Simulation summary

Compound	Symmetry	Case	Method	Remark	Result
free-standing (010) slab of polar orthorhombic (Pca21) ZrO₂ with 2 cation layers	-	polar axis c, bare	r2SCAN on r2SCAN+rVV10 geometries	not checked against measurements; it may have no barrier to the lower form; only metastable	surface energy (mean of both faces) 1.71 J/m2; energy relative to the bulk monoclinic (P21/c) phase 1481.0 meV per cation
RuAl (ruthenium aluminide)	Pm-3m	migration of the I interstitial, at rest I takes a site of Al and pushes that atom out	r2SCAN+rVV10 + harmonic transition-state theory on rescaled r2SCAN geometries and vibrations	not checked against measurements; the lowest interstitial has a host atom off its site, which may take a high barrier to reach; the small cell strains the interstitial, raising its energy; the small cell strains the saddle, raising its energy; most of the impurity would be trapped at vacancies, so a measured diffusivity would be lower; reaching this path from the most stable site may cost more	log10 of the diffusivity in m²/s (100 °C) -30.1; log10 of the diffusivity in m²/s (400 °C) -19.9; log10 of the diffusivity in m²/s (800 °C) -15.2; activation energy of diffusion (Arrhenius slope at 400 °C) 1.69 eV; log10 of the diffusion prefactor D0 in m²/s (400 °C) -7.3
tetragonal rutile tin dioxide	-	Ni_Sn defect, charge +1, spin 1/2, about C2v symmetry, nucleus: Ni with 6 O at 1.85 to 1.93 Å, part of the defect, 1.93 Å from the atom with the most spin	DD-PBE0 on HSE06 geometries	transition-metal guests' couplings missed their lab check	isotropic ⁶¹Ni hyperfine coupling a 14.4 MHz; axial ⁶¹Ni hyperfine coupling b (A∥ = a + 2b) 1.72 MHz
isolated W adatom on Al(111) whose top layer contains Pd at a fraction of 1/4	-	-	DFT (PBEsol)	the same calculation in r2SCAN+rVV10 missed its lab check on metal adatoms; a lower site may have been missed; the adatom is metastable, as it's lower once it enters or rearranges the surface; the adatom is partly embedded, or the surface buckles under it; functionals disagree on its spin; the added element's arrangement is assumed	adsorption energy from the free atom (negative if bound) -5.784 eV
the reaction Ru(cymene)(tmm)* → Ru(cyclo[C(CH(CH3)2)CHCHC(CH2)CHCH])(tmm)* + H* on Ru(0001) precovered with 7.5 NH per nm²	-	1.59 nm² cell, cymene: p-cymene, tmm: trimethylenemethane	harmonic transition-state theory on r2SCAN+rVV10//rev-vdW-DF2	the same calculation in rev-vdW-DF2 missed its lab check on clean surfaces' barriers; the layer has a lower arrangement that the search missed; any barrier to entering the layer is left out; may be too fast, as any rise to the separated fragments isn't counted	log10 of the reaction probability per collision from the gas (300 °C, if the layer doesn't block it) 0.0
α-cristobalite SiO2(101) with 4.9 single silanols per nm²	-	reaction O-Mn(iPr-amd)* + N2H4 → O-Mn(NHNH2)* + HiPr-amd (co-reactant's ligand exchange; following O-H* + Mn(iPr-amd)2 → O-Mn(iPr-amd)* + HiPr-amd; the grafted Mn is bonded to one O and one OH of the surface; iPr-amd = N,N'-diisopropylacetamidinato), 1.63 nm² cell	rev-vdW-DF2//r2SCAN+rVV10	not checked against measurements	adsorption energy before reaction (negative if bound) -1.09 eV; reaction energy (from the separated reactants to the separated products) 0.67 eV; reaction energy (from the separated reactants to the adsorbed products, before desorption) -0.60 eV; desorption energy of the gaseous product 1.27 eV
monoclinic HfO2	P21/c	Sr on Hf's site next to a vacancy of O, on the O site with 3 Hf neighbours at a mean 2.08 Å, net spin 1 μB at charge -1 and 0 μB at charge -2	HISS	this method missed its lab check	transition level above valence band (-1/-2) 5.62 eV; transition level below conduction band (-1/-2) 0.95 eV
inward diffusion of P at the Si/Ti-terminated TiSi(210) surface	-	axes b < c < a, 1.0 P atoms/nm², from its most stable site on the surface to that up to 2.15 Å deep	r2SCAN+rVV10 on rescaled rev-vdW-DF2 geometries	not checked against measurements; a lower route may have been missed; the saddle leads to a state with a displaced host atom	overall barrier (without zero-point energy) 3.11 eV
(La, V):ZrO₂, antipolar orthorhombic Pbca, La/(all cations) = 3.12%, V/(all cations) = 3.12%	-	stress-free, one quasi-random Zr30LaVO64 cell	DFT-LDA	not checked against measurements	computed band gap (counting any defect levels) 1.76 eV
Ru at an Ti site in a-Ti₄₇N₃₃O₂₀	-	mean over sites	RPBE on r2SCAN geometries	not checked against measurements; a learned potential made the glass; sites were chosen for an easy hop of the host's atom	binding energy to a neighbouring Ti vacancy (positive if they attract) -0.30 eV; activation energy of the vacancy hop relative to Ti's own (barrier difference less binding) 0.24 eV
Mo at the coincidence interface of Ir(111) with Si-terminated 3C-SiC(111)	-	one solute atom per 0.77 nm², matched at 4:3 surface cells, rotated by 30°, SiC strained by 1.9% and 1.9%	r2SCAN meta-GGA	not checked against measurements; an idealized interface, with no sites tried inside the SiC; the conductor would break within itself first; includes a transfer of charge that parted faces wouldn't have	free-surface segregation energy from a substitutional site in bulk Ir (negative if bound) (solute on the SiC fracture surface) 2.62 eV
Ga-Zn-O in the amorphous phase (Ga:Zn at. ratio 1:5)	-	O atom (bonded to 2 Ga and 1 Zn; 3.10 Å from the defect) at interstitial H (charge -1; as H on metal; nearest metals Zn at 1.6 Å, Zn at 1.8 Å, Zn at 3.1 Å, Zn at 3.2 Å and Ga at 3.3 Å)	HSE06 on r2SCAN geometries	such values missed their lab check; a learned potential made the glass; usually not the lowest form at this charge	quadrupole coupling C_Q of ¹⁷O 3.75 MHz
C-doped BP (F-43m, 3.12% of B sites substituted, 1.3×10²¹ cm⁻³)	-	periodic array of neutral dopants, at the undoped r2SCAN lattice	r2SCAN meta-GGA	not checked against measurements	change from spin-orbit coupling in the Fermi level's depth in the band (undoped host with as many electrons in rigid bands) 0.000 eV
Ga₂O₃ with an amorphous structure	-	Ga atom (bonded to 5 O; 3.74 Å from the defect) at interstitial H (charge -1; as a hydroxyl; nearest metals Ga at 2.4 Å, Ga at 2.6 Å, Ga at 3.0 Å, Ga at 3.4 Å and Ga at 3.4 Å)	r2SCAN meta-GGA	not checked against measurements; a learned potential made the glass; metals trap two of the electrons; includes a lasting rearrangement of the glass; without the cell's charged background, about 0.2 eV higher per unit of positive charge; with the core hole its sign may differ	initial-state Ga 1s binding-energy shift (relative to its element's mean in the defect-free film) -0.36 eV; initial-state Ga 1s binding-energy shift (relative to the same atom without the defect) 0.04 eV
an O vacancy near the interface of amorphous Hf0.5Zr0.5O2 on amorphous SiO2	-	5.6 Å into the amorphous Hf0.5Zr0.5O2 from interface 1, total charge +1, reaction: H in the O vacancy → the vacancy + H on a nearby anion	HSE06 + transition-state theory with a kT/h prefactor	one path at one site in one model; an end point may not be fully relaxed; may include a change elsewhere in the stack; not checked against measurements	log10 of the zero-point-corrected forward rate per second (at 125 °C) -19.0; log10 of the zero-point-corrected forward rate per second (at 400 °C) -5.7; log10 of the zero-point-corrected reverse rate per second (at 125 °C) 8.7; log10 of the zero-point-corrected reverse rate per second (at 400 °C) 10.7
wurtzite GaN	P63mc	F on N's site next to Mg on Ga's site, charge 0, spin 1/2, about C1 symmetry, nucleus: N with 4 Ga at 1.93 to 1.95 Å, 1.95 Å from the atom with the most spin	DD-PBE0 on HSE06 geometries	this charge is never the stable one	isotropic ¹⁴N hyperfine coupling a 33.5 MHz; axial ¹⁴N hyperfine coupling b (A∥ = a + 2b) 3.53 MHz; quadrupole coupling eQVzz/h of ¹⁴N -0.10 MHz; net spin on the atom (in its Voronoi cell) 0.079 electrons
the reaction N2H4* → NH2NH* + H* on Mo(321) precovered with 6.3 I per nm²	-	1.11 nm² cell	rev-vdW-DF2	not checked against measurements	reaction energy (each species adsorbed separately) -0.79 eV
AlCu₃	Pmmn	freestanding 0.42-nm-thick (100)-oriented thin film, with the a axis shorter than b, 2 atomic layers	r2SCAN meta-GGA	-	density of states at the Fermi level 0.423 states/(eV atom)
single rhodium solute atom on a substitutional site 2.1 Å below the (111) surface of copper	-	-	r2SCAN+rVV10 on rescaled rev-vdW-DF2 geometries	the same calculation in rev-vdW-DF2 missed its lab check on pure metals	substitution energy (Rh taken from solid Rh, Cu returned to solid Cu) 0.08 eV; segregation energy (from the like site 4.1 Å deep, negative if this site is favored) 0.17 eV
Zn₇MgSe₈	F-43m	Cᵢ defect, an ordered alloy, in the growth that favours it most, with chemical potentials relative to the elements of 0 eV for C	r2SCAN with HSE06 band edges	a lower state may be missing; not checked against measurements	formation energy with Fermi level in mid gap 5.39 eV
OH on MeCp-covered Rh(111) (MeCp coverage 1.9 nm⁻²)	-	1.57 nm² cell	RPBE//rev-vdW-DF2	the same calculation in rev-vdW-DF2 missed its lab check on clean surfaces; the clean surface's cell may differ in width	change in adsorption energy from the clean surface (positive if weaker) -0.03 eV
*CH₃OH → *CH₃O + *H over Ir(100)	-	-	r2SCAN+rVV10//rev-vdW-DF2	not checked against measurements	reaction energy (each species adsorbed separately) -0.60 eV
InGaZnO₄ (amorphous, quench rate = 3 K/ps)	-	Ga atom (bonded to 4 O; 3.43 Å from the defect) at an O vacancy holding one H (charge -1; as H on metal; the missing O was bonded to 2 In and 2 Zn; nearest metals In at 1.7 Å, Zn at 1.9 Å, In at 2.1 Å, Zn at 2.4 Å and Ga at 3.4 Å)	r2SCAN meta-GGA	such values missed their lab check; a learned potential made the glass; it may ionize in a larger cell; metals trap two of the electrons, and in HSE06 such forms are almost never as stable as charge +1	quadrupole coupling C_Q of ⁷¹Ga -17.7 MHz; field-gradient asymmetry η 0.37
amorphous In-Zn oxide (In:Zn = 1:5)	-	Zn atom (bonded to 4 O; 3.90 Å from the defect) at interstitial H (charge -1; as H on metal; nearest metals Zn at 1.7 Å, Zn at 1.7 Å, Zn at 1.7 Å, Zn at 3.3 Å and Zn at 3.4 Å)	r2SCAN meta-GGA	not checked against measurements; a learned potential made the glass; usually not the lowest form at this charge; without the cell's charged background, about 0.2 eV higher per unit of positive charge; with the core hole its sign may differ	initial-state Zn 1s binding-energy shift (relative to its element's mean in the defect-free film) 0.27 eV; initial-state Zn 1s binding-energy shift (relative to the same atom without the defect) 0.04 eV
GaAs (gallium arsenide)	F-43m	H_i at the As core of the vacancy-type Frank partial, Burgers vector 1/3⟨111⟩, line along ⟨110⟩, fault plane (111), lowest core structure found, one defect per 16.0 Å of line	r2SCAN meta-GGA	-	distance from H to its nearest atom (in the bulk, charge +1) 1.54 Å; Löwdin charge of H (in the bulk, charge +1) -0.03 e
vapor-phase conversion of ReF₆ and BH₃ into ReHF₅ and BH₂F by exchange of ligands	-	-	transition-state theory with Eckart tunneling on ωB97M-V//ωB97X-D3(BJ)	not checked against measurements; strong spin-orbit coupling is left out	log10 of the reaction probability per collision (100 °C, high-pressure limit) -8.1; log10 of the reaction probability per collision (200 °C, high-pressure limit) -7.1; log10 of the reaction probability per collision (300 °C, high-pressure limit) -6.5; log10 of the reaction probability per collision (400 °C, high-pressure limit) -6.0
C40 TaSi2(0001) / 4 atomic planes of hcp Ru(0001) / C40 TaSi2(0001) junction	-	listed from the bottom up, matched at 1:3:1 surface cells, strained by up to 1.3%, close-packed rows parallel	r2SCAN meta-GGA	an idealized interface; a layer is distorted or partly rebuilt; a lower structure may exist	net Bader charge per area of the lower TaSi2 4.7 e/nm²; net Bader charge per area of the Ru -9.4 e/nm²
anatase TiO₂:Si (I41/amd) with Si_Ti on 6.25% of Ti sites, 1.8×10²¹ cm⁻³	-	periodic array of neutral dopants, at the undoped r2SCAN lattice, no spin-orbit coupling	TASK on r2SCAN geometries	not checked against measurements	shift on doping of the lowest level into which the valence band edge splits -0.036 eV; spectral weight of the lowest level into which the valence band edge splits 54 %; shift on doping of the second-lowest level into which the valence band edge splits 0.221 eV; spectral weight of the second-lowest level into which the valence band edge splits 40 %
4H-SiC	P63mc	P on C's site next to Sc on Si's site, on the quasi-cubic site of C and the quasi-cubic site of Si, net spin 1 μB at charge +1 and 0 μB at charge 0	r2SCAN meta-GGA	-	mass-weighted displacement ΔQ between the charge states (+1/0) 0.77 amu^½ Å; largest displacement of an atom between the charge states (+1/0) 0.09 Å
CH₃CC on Al/Ni-terminated NiAl(110) with 5.3 preadsorbed Al(CH₃) per nm²	-	0.94 nm² cell	r2SCAN+rVV10//rev-vdW-DF2	the same calculation in rev-vdW-DF2 missed its lab check on clean surfaces	formation energy (against CH4(g) and H2(g)) 3.97 eV; change in adsorption energy from the clean surface (positive if weaker) 0.17 eV
the fourth transition state in the aqueous cleavage of the In-As bond of In(OH)2(H2O)-AsH2 (a cluster model of InAs) by HF2⁻	-	3 further explicit waters, etchant at 1 mol/L, a path on which the metal first binds the new group; at this point: In-As breaks	B3LYP-D4/C-PCM	the vibrations don't confirm a saddle	In-As distance (bond to the leaving group) 3.259 Å; magnitude of the imaginary frequency 22 cm-1
amorphous SiC:H dielectric whose H atomic fraction is 42% (represented by Si₄₀C₄₄H₆₀)	-	reaction Si-C + HCl → Si-Cl + H-C of one molecule with one Si-C bond, at one 1.89 Å bond picked for a low product, with the attacked Si bonded to 4 C, and the leaving C to 1 H and 3 Si at angles of 84°, 113° and 116° to the bond	r2SCAN+rVV10	the glass is a bond-switching model	zero-point correction to the energy of the molecule beside the bond before it reacts (relative to the free gas and the empty glass) 0.05 eV; zero-point correction to the transition-state energy (relative to the free gas and the empty glass) -0.03 eV; zero-point correction to the reaction energy (from the free gas and the empty glass) 0.16 eV